{"compound": "Al2GaAsSb2", "space_group": "I-4m2", "method": "TASK", "hole mass (harmonic mean over directions) [m_e]": 0.200}
{"compound": "In7MgSr2", "space_group": "P-4m2", "system": "Zn_In defect (site 2 of 5), 1 out of 28", "method": "PET-OMat-S (machine-learned potential)", "substitution energy [eV]": 0.0}
{"compound": "Al2Cu2Ni", "space_group": "Cm", "system": "(010) surface plane, 5.3 Å thick", "method": "WC", "work function [eV]": 4.3}
{"compound": "Pt7ZrSi2", "space_group": "I4/mmm", "method": "r²SCAN", "energy of formation [eV per atom]": -0.9}
{"compound": "Ti2Zr2Hf3N7", "space_group": "C2/m", "system": "(100) surface plane, 9.8 Å thick", "method": "GGA-PBEsol", "work function [eV]": 2.9}
{"compound": "HfNi2Si3", "space_group": "C2/m", "system": "neutral C interstitial, 48-atom cell", "method": "vdW-DF3-opt2", "density of states within about 0.4 eV of the Fermi level [states/eV per atom]": 0.340}
{"compound": "Ba2RhPdGa", "space_group": "P4/nmm", "system": "(101) surface, 8.5 Å film", "method": "GGA-PBEsol", "calculated band gap [eV]": 0.0}
{"compound": "Pb2HgBr4", "space_group": "C2/m", "system": "(001) surface plane, 21.7 Å thick", "method": "PBEsol+D3", "electron affinity [eV]": 4.7}
{"compound": "AsS2", "space_group": "P21", "system": "Te substituting for S (site 6 of 8), 2.08% Te", "method": "rVV10", "lattice constant a [Å]": 7.231, "lattice constant b [Å]": 10.13, "lattice constant c [Å]": 7.953, "mean distance from the doped site to its 2 nearest neighbours [Å]": 2.672, "change in volume per atom [%]": 0.921}
{"compound": "potassium tetrafluoromanganate(III)", "space_group": "P21/c", "system": "(010) surface plane, 7.7 Å thick", "method": "PBEsol+U", "remark": "doubtful: it includes the strain energy of another functional's geometry", "surface energy [J/m²]": 0.4}
{"compound": "NaGeSb", "space_group": "P63mc", "system": "(10-10) surface, 7.0 Å film", "method": "r²SCAN", "ionization potential [eV]": 3.9}
{"compound": "Ag2YLa", "space_group": "Fm-3m", "system": "(110) surface plane, 5.2 Å thick", "method": "r²SCAN", "work function [eV]": 3.0}
{"compound": "Hf6Sb2As", "system": "(10-10) thin film, approximately 13 Å thick, indexed in the unit cell of the ordered structure", "method": "LDA", "work function [eV]": 3.8}
{"compound": "CaTl2O4", "space_group": "Cmcm", "system": "Cd substituting for Ca, 1 in 6", "method": "rev-vdW-DF2", "remark": "doubtful: it includes the strain energy of another functional's geometry", "substitution energy [eV]": 4.4}
{"compound": "La8P4S3", "space_group": "C2/m", "method": "BEEF-vdW", "volume [Å³ per atom]": 28}
{"compound": "CoPt3Ni3", "space_group": "Imm2", "method": "PET-OMat-S (machine-learned potential)", "energy of formation [eV per atom]": -0.1}
{"compound": "AgCa5", "space_group": "C2/m", "method": "MS-PBEl", "density of states within about 0.4 eV of the Fermi level [states/eV per atom]": 1.007}
{"compound": "ZrTl4Te4", "space_group": "C2/m", "system": "(110) surface plane, 12.1 Å thick", "method": "LDA", "ionization potential [eV]": 4.7}
{"compound": "TiTaMo3", "space_group": "Fmm2", "method": "EAM (force field)", "lowest optical phonon at the zone centre (negative if imaginary) [cm⁻¹]": 66.82}
{"compound": "CaScZnGa", "space_group": "F-43m", "method": "r2SCAN+SOC", "density of states within about 0.2 eV of the Fermi level [states/eV per atom]": 0.460, "mean Fermi velocity [10⁵ m/s]": 4.873}
{"compound": "Co4Si3Ge", "space_group": "Cm", "method": "LDA", "remark": "doubtful: it includes the strain energy of another functional's geometry", "energy of mixing from CoGe and CoSi in the C2/m structure [meV/atom]": 5.325}
{"compound": "VCsCl6", "space_group": "F-43m", "system": "Mo_V defect, 1 out of 4", "method": "HSE", "calculated widest gap near the Fermi level [eV]": 1.024, "calculated gap between filled and empty levels [eV]": 0.959, "net spin moment of the cell [μB]": 1, "largest spin moment on one atom [μB]": 0.882}
{"compound": "MnHfSb2", "space_group": "P-3m1", "method": "r2SCAN-L", "remark": "doubtful: it includes the strain energy of another functional's geometry", "energy of formation [eV per atom]": -0.4}
{"compound": "NbTa2O6", "space_group": "P42/mnm", "system": "(100) surface plane, 9.9 Å thick", "method": "r2SCAN+D3(BJ)", "ionization potential [eV]": 5.1}
{"compound": "GaRu2Sc3", "space_group": "P4/mmm", "system": "(101) surface plane, 12.2 Å thick", "method": "r²SCAN", "density of states within about 0.2 eV of the Fermi level [states/eV per atom]": 0.549}
{"compound": "Ga6NP3As2", "space_group": "Pm", "system": "neutral Ga_P defect (site 3 of 3), periodic cell with 24 atoms", "method": "HSE", "calculated gap between filled and empty levels [eV]": 0.000}
{"compound": "γ-TiAl", "space_group": "P4/mmm", "system": "Na substituting for Ti, 1 in 16", "method": "r²SCAN", "density of states within about 0.4 eV of the Fermi level [states/eV per atom]": 0.808}
{"compound": "NaAsS2", "space_group": "C2/c", "system": "(001) surface plane, 13.7 Å thick", "method": "r2SCAN+rVV10", "remark": "doubtful: it includes the strain energy of another functional's geometry", "surface energy [J/m²]": 0.3}
{"compound": "TaMoS4", "space_group": "Pc", "system": "sheet, 1 layer", "method": "HSE06+D3(BJ)", "work function [eV]": 6.2}
{"compound": "Co2SrGeP", "space_group": "I4mm", "system": "(100) surface plane, 3.8 Å thick", "method": "GGA-PBEsol", "work function [eV]": 4.4}
{"compound": "LaLuW2O8", "space_group": "C2", "method": "r²SCAN", "density [g/cm³]": 8.842, "mean distance to the nearest neighbour [Å]": 1.978, "lattice constant a [Å]": 6.818, "lattice constant b [Å]": 11.25, "lattice constant c [Å]": 5.055, "β of the conventional cell [°]": 128.4}
{"compound": "Y2MgSe3", "space_group": "I4/mmm", "system": "(110) surface plane, 11.2 Å thick", "method": "r²SCAN", "work function [eV]": 2.8}